DFT results

Compound; Space group; Case; Method; Remark; Result
rhombohedral Zn2AlCr3Se8 (zinc aluminum chromium selenide); R-3m, #166; -; DFT (r2SCAN); -; "per-axis rms displacement of Zn atoms from equilibrium at 0 K 0.046 Å; per-axis rms displacement of Al atoms from equilibrium at 0 K 0.053 Å; per-axis rms displacement of Cr atoms from equilibrium at 0 K 0.042 Å; per-axis rms displacement of Se atoms from equilibrium at 0 K 0.040 Å"
Li2Mn(SO4)2; P21/c; at 300 K; r2SCAN+U; -; "frequency at 50% cumulative lattice thermal conductivity 56 cm^-1; frequency at 90% cumulative lattice thermal conductivity 153 cm^-1"
stillwellite (CeSiBO5); P3_1, #144; -; r2SCAN+U; -; "largest phonon frequency in the Brillouin zone 1159 cm^-1; highest zone-centre LO frequency 1145 cm^-1; average phonon frequency 521 cm^-1; Debye temperature θ_D from the average phonon frequency 999 K; width of the widest forbidden frequency range between phonon bands 27 cm^-1; phonon zero-point energy E_ZP 96.9 meV per atom"
cubic MnV4Se8 (manganese vanadium selenide); F-43m, #216; -; hybrid DFT (HSE06); -; "optical dielectric constant 14.7; n 3.83; refractive index anisotropy (Δn) 0.000; reflectance in the transparent region below the gap 0.343; electronic polarizability 54.0 Å³ per formula unit"
tetragonal MgBeSn2P4 (magnesium beryllium tin phosphide); I-4, #82; n-type carriers; HSE06+SOC; -; peak relaxation-time-normalized power factor at 300 K with S at least 100 μV K⁻¹ in absolute value 14 ×10¹⁰ W/(m K² s)
orthorhombic ZrPtGe (zirconium platinum germanide); Pnma, #62; -; r2SCAN+SOC; The undoped crystal's own electrons and holes change the coefficient by 10 μV/K or more up to 10²⁰ per cm³ at 300 K, up to 10²¹ at 600 K and up to 10²¹ at 900 K, and the second set's often at heavier doping and lower temperature too. Those values, of which some even have their sign reversed, hang on the overlap, and on giving electrons and holes the same relaxation time. HSE06 gives these bands no gap; "σ_cc/τ at zero doping and T = 300 K 11 ×10¹⁸ per Ω m s; σ_cc/τ at zero doping and T = 600 K 18 ×10¹⁸ per Ω m s; σ_cc/τ at zero doping and T = 900 K 25 ×10¹⁸ per Ω m s"
hexagonal Nd3NiGaS7 (neodymium nickel gallium sulfide); P6_3, #173; -; DFT (r2SCAN); -; "per-axis rms displacement of Nd atoms from equilibrium at 298 K 0.092 Å; per-axis rms displacement of Ni atoms from equilibrium at 298 K 0.095 Å; per-axis rms displacement of Ga atoms from equilibrium at 298 K 0.091 Å; per-axis rms displacement of S atoms from equilibrium at 298 K 0.093 Å"
PbZrO3; R-3; -; r2SCAN+rVV10 and r2SCAN; -; "frequency of the strongest IR mode 372 cm^-1; IR intensity of the most intense mode 2495 km/mol; summed IR intensity ΣI_IR 6123 km/mol; ω_LO,max 647 cm^-1"
trigonal ordered Mg0.5Cd0.5Se; P3m1, #156; -; r2SCAN+rVV10; -; "mean vibrational wavenumber of the Mg sublattice 246 cm^-1; mean vibrational wavenumber of the Cd sublattice 101 cm^-1; mean vibrational wavenumber of the Se sublattice 140 cm^-1"
orthorhombic BaAg2HfS4 (barium silver hafnium sulfide); I222, #23; -; r2SCAN and r2SCAN+rVV10; signs depend on the cell's orientation; "linear electrooptic coefficient r52 (ionic term) -3.87 pm/V; linear electrooptic coefficient r41 (ionic term) -2.67 pm/V; linear electrooptic coefficient r63 (ionic term) -2.59 pm/V"
orthorhombic BaLu2S4 (barium lutetium sulfide); Pnma, #62; T/K = 600; DFT (r2SCAN); -; "cutoff frequency for 50% of the phonon heat transport in 100 nm grains 50 cm^-1; cutoff frequency for 90% of the phonon heat transport in 100 nm grains 108 cm^-1"
cubic BaRhF6 (barium rhodium fluoride); Fm-3m, #225; -; DFT (r2SCAN); -; E_f -2.66 eV/atom